Simulation summary

Formula  Symmetry  Case  Functional  Remark  Result
Al(CH<sub>3</sub>)<sub>3</sub>F_ads + WOF<sub>3</sub>_ads → Al(CH<sub>3</sub>)<sub>2</sub>F_ads + WO(CH<sub>3</sub>)F<sub>3</sub>_ads over W(110)  -  -  rev-vdW-DF2  this method missed its lab check; a pose with a barely broken bond is lower; a lower path, on which other bonds change too, may exist; further bonds break past the saddle  energy barrier measured from the isolated adsorbed reactants 1.48 eV
wurtzite GaN  P63mc  Ge on Ga's site next to interstitial F, charge +1, spin 1/2, about C1 symmetry  r2SCAN on HSE06 geometries  this charge is never the stable one  total spin population on the F atoms 0.07 electrons; total spin population on the Ga atoms -0.01 electrons; total spin population on the Ge atoms 0.00 electrons; total spin population on the N atoms 0.94 electrons
molybdenite (molybdenum(IV) sulfide)  P6<sub>3</sub>/mmc  C<sub>S</sub>, net magnetization 0 μB (q = 0), 1 μB (q = -1)  DFT-HSE06  such energies were too low in their lab check  vertical optical emission energy, conduction band to defect, charge 0 before capture 0.53 eV; vertical photoionization energy for electron emission from charge state -1 0.87 eV; vertical emission energy for radiative capture of a hole by the defect in charge state -1 0.47 eV; Franck-Condon photoionization energy for hole release from charge 0 0.81 eV
polar orthorhombic (Pca21) Hf<sub>0.75</sub>Zr<sub>0.25</sub>O<sub>2</sub> with Sc on 12.5% of the cation sites and compensating vacancies on 3.12% of the O sites  -  zero stress, one Hf<sub>21</sub>Zr<sub>7</sub>Sc<sub>4</sub>O<sub>62</sub> SQS supercell, coherent switching, oxygen moving across the cation planes, Pbcm pathway  DFT-r2SCAN  the same calculation in r2SCAN+rVV10 missed its lab check; real films switch at far lower fields  intrinsic coercive field from max. dE/dP along the path, forward switching 19.7 MV/cm; E<sub>c</sub> (intrinsic, max. path slope, backward) 22.4 MV/cm
formation of adsorbed acetylacetone (Hacac) from Mo(acac)* and H* on molybdenum (111), leaving Mo*  -  Hacac: acetylacetone (enol), acac: acetylacetonate  rev-vdW-DF2  this method missed its lab check; the saddle is only one stage's, and another may be higher; DFT didn't follow the whole path  energy barrier measured from the isolated adsorbed reactants 2.19 eV
Si–O bond cleavage in Si(OSiH<sub>3</sub>)F<sub>2</sub>-OSiH<sub>3</sub> (a cluster model of SiO<sub>2</sub>) by OH⁻ in aqueous solution  -  6 additional explicit H₂O, etchant at 1 mol L⁻¹, associative reaction path  PBE0-D3(BJ)/SMD//B3LYP-D4  this method missed its lab check  free energy of activation ΔG<sub>act</sub> (25 °C, max. rise from reactants or any prior minimum) 66.2 kJ mol⁻¹; per-bond log10 TST rate (rate in s⁻¹) for 1 M etchant at T = 25 °C 1.2
amorphous In-Ga-Zn oxide (In:Ga:Zn = 1:3:2)  -  O atom (bonded to 2 Ga and 1 Zn; 3.40 Å from the defect) at interstitial H (charge +1; as a hydroxyl; nearest metals Zn at 2.4 Å, In at 2.5 Å, Zn at 2.6 Å, Ga at 2.8 Å and Zn at 3.5 Å)  HSE06 on r2SCAN geometries  such values missed their lab check; a learned potential made the glass  C_Q (e²qQ/h) of ¹⁷O 5.48 MHz
amorphous In-Ga-Zn-O (In:Ga:Zn = 1:2:1)  -  Ga atom (bonded to 4 O; to 5 O without the defect; 3.63 Å from the defect) at an O vacancy with one H 3.3 Å away (charge -1; as H on metal; the missing O was bonded to 2 Ga and 1 Zn; the metals nearest to the vacant site are In at 1.5 Å, Ga at 1.8 Å, Zn at 2.1 Å, In at 3.2 Å and Ga at 3.3 Å)  LAK on r2SCAN geometries  such values missed their lab check; a learned potential made the glass; metals trap two of the electrons, and in HSE06 such forms are almost never as stable as charge +1  C_Q(⁷¹Ga) 15.9 MHz
O vacancy–N complex near the amorphous Al<sub>2</sub>O<sub>3</sub>/bixbyite In<sub>2</sub>O<sub>3</sub>(001) interface  -  in bixbyite In<sub>2</sub>O<sub>3</sub>, 7.3 Å from interface 1  DFT-HSE06  one site in one model; the defect moves or rebonds away from this site; an unsure charge correction; this method missed its lab check  +5/+4 thermodynamic transition level with respect to the VBM of bixbyite In<sub>2</sub>O<sub>3</sub> 0.70 eV; +4/+2 thermodynamic transition level with respect to the VBM of bixbyite In<sub>2</sub>O<sub>3</sub> 1.45 eV
CH<sub>3</sub>CCH on Rh(100)  -  -  RPBE//rev-vdW-DF2  the same calculation in rev-vdW-DF2 missed its lab check on binding energies  G<sub>ads</sub> (harmonic), 10 Pa, 200 °C -1.02 eV; G<sub>ads</sub> (harmonic), 10 Pa, 300 °C -0.76 eV; G<sub>ads</sub> (harmonic), 10 Pa, 400 °C -0.49 eV
initially bare Al(111), then modified (added H: 1.2 per nm²)  -  recoil ejection of AlH from the surface, kick along the outward normal to the group AlH as a whole, which has 9 Al-Al and 2 H-Al bonds to the surface and whose Al lies 0.86 Å below the highest atom, 0.83 nm² cell at 0 K, one trajectory after a recoil of 4.734 eV, the departing fragment being the kicked atoms with any ligands that hung on them, less any that have broken away  r2SCAN molecular dynamics  -  out-of-plane kinetic energy of the departing fragment at 80.79 fs 1.05 eV; out-of-plane kinetic energy of the departing fragment at 99.16 fs 0.75 eV; out-of-plane kinetic energy of the departing fragment at 122.45 fs 0.56 eV
monoclinic hafnium dioxide  -  (La<sub>Hf</sub>–Ta<sub>Hf</sub>) defect complex, charge +1, spin 1/2, about C1 symmetry, nucleus: Hf with 7 O at 2.00 to 2.42 Å, 2.09 Å from the atom with the most spin  PBEsol on HSE06 geometries  -  net spin within the atom's Voronoi cell -0.009 electrons
α-cristobalite SiO2(101) with 4.9 single silanols per nm²  -  reaction O-AlMe2* + Me2NNH2 → O-AlMe(NHNMe2)* + CH4 (co-reactant's ligand exchange; following O-H* + AlMe3 → O-AlMe2* + CH4; the grafted Al is bonded to one O and one OH of the surface), 1.63 nm² cell  RPBE//r2SCAN+rVV10  not checked against measurements  ΔE from infinitely separated reactants to infinitely separated products for the best of the sites tested -0.54 eV; reaction energy ΔE from non-interacting reactants to adsorbed products, desorption not included -0.33 eV
w-aluminium nitride  -  Ir<sub>Al</sub>, charge -2, spin 1, about C3v symmetry, nucleus: Al with 4 N at 1.84 to 1.92 Å, 2.76 Å from the atom with the most spin, mean of 3 alike  DFT-HSE06  the isotropic part lacks core polarization  principal ²⁷Al hyperfine coupling of smallest magnitude 0.18 MHz; principal ²⁷Al hyperfine coupling of second-largest magnitude -1.15 MHz; ²⁷Al principal hyperfine constant A<sub>ii</sub> (largest in magnitude) -2.10 MHz
InAl<sub>3</sub>As<sub>4</sub>  P-43m  Ni<sub>In</sub>, chemically ordered alloy, growth conditions giving the lowest formation energy, Δμ(Ni) = -0.36 eV, Δμ(In) = -0.55 eV with respect to elemental Ni and In  r2SCAN with HSE06 band edges  not checked against measurements  defect formation energy at the valence band maximum (q = +2) 2.05 eV; defect formation energy at the valence band maximum (q = 0) 1.64 eV; defect formation energy at the valence band maximum (q = -1) 2.47 eV; defect formation energy at the valence band maximum (q = -2) 4.21 eV; formation energy (E<sub>F</sub> = E<sub>g</sub>/2) 1.39 eV
bilayer of GaSe-type GaInS2 (S-In-Ga-S from the bottom) on SnSe2 sliding from AbC AbbA to AbC BccB stacking  -  site order bottom to top, uppercase = anion, coherently strained layers  r2SCAN+rVV10  not checked against measurements  interlayer binding energy (in AbC AbbA stacking) 15.43 meV/Å²; sliding barrier out of AbC AbbA stacking 15.04 meV per unit cell; sliding energy barrier per unit area out of AbC AbbA stacking 1.229 meV Å⁻²; sliding barrier out of AbC BccB stacking 14.68 meV per unit cell